Computed values

Cl6CsV in F-43m, (110) face, 17.7 Å thin film; HISS; valence band maximum below the vacuum level: 8.6 eV
Cd4Zn3SeS6 in C2, middle pair; PET-MAD-S 1.6+D3(BJ) (machine-learned potential); pair interaction energy E_int (negative values indicate attraction): 0.012 eV
IrCoNiAl3 in Amm2; HSE06; calculated band gap E_g: 0.0 eV
TaMoIr2 in P4/mmm, neutral Ta vacancy, 32-atom cell, from the pure elements; PBEsol; defect formation energy: 4.5 eV
IrNbNi4 in F-43m, neutral vacancy on the Ni sublattice, 24 atoms per supercell; HSE06; electronic DOS in a window of about ±0.4 eV centered on the Fermi energy: 0.368 states/eV per atom; spin polarization near the Fermi level: 4.19 %; maximum spin magnetic moment on a single atom: 0.910 μB
Ca2Pd2Zn in C2/m; PBEsol; calculated band gap E_g: 0.0 eV
Al3AsGaP3 in P3m1, (11-20) face, 9.7 Å thin film; LDA (remark: doubtful: it includes the strain energy of another functional's geometry); γ_surf: 0.9 J m-2
Fe2CrCSn in P4/mmm; BEEF-vdW; electronic DOS in a window of about ±0.4 eV centered on the Fermi energy: 0.842 states/eV per atom; spin polarization near the Fermi level: -22.64 %; maximum spin magnetic moment on a single atom: 1.378 μB
Pt3Ni4 in R3m, (11-20) surface, 5.3 Å film; r2SCAN; mean nearest-neighbour (NN) spacing: 2.459 Å; z_max − z_min of the slab's atomic positions: 4.074 Å; minimum interatomic distance: 2.348 Å
ordered ZnS0.6Se0.4 in Imm2; r2SCAN; mean atomic volume: 21 Å3/atom
Ag2ZnAsS4 in I-4, neutral Zn vacancy, 32-atom cell; LDA; electronic DOS in a window of about ±0.4 eV centered on the Fermi energy: 0.280 states/eV per atom
CoPtNi6 in P-6m2, neutral H interstitial, 24-atom cell; rev-vdW-DF2; electronic DOS in a window of about ±0.4 eV centered on the Fermi energy: 1.488 states/eV per atom; spin polarization near the Fermi level: -62.14 %; total spin magnetic moment of the cell: 16.91 μB; maximum spin magnetic moment on a single atom: 1.841 μB
AuGa2RhSr in P4/nmm, neutral Ga on the Sr site, 30-atom cell, chemical potentials of the pure elements; r²SCAN+SOC (remark: doubtful: it includes the strain energy of another functional's geometry); defect formation energy: 2.8 eV
PSi2Te3Y6 in C2/m, neutral vacancy on the Si sublattice, 36 atoms per supercell; PBEsol; electronic DOS in a window of about ±0.4 eV centered on the Fermi energy: 0.322 states/eV per atom
Al4CuMo in P4/mmm, (101) face, 10.1 Å thin film; r²SCAN+SOC; vacuum work function: 4.4 eV
Ta3Ir in Pm-3n, Hf substituting for Ta, 1 in 24; LDA; electronic DOS in a window of about ±0.4 eV centered on the Fermi energy: 0.560 states/eV per atom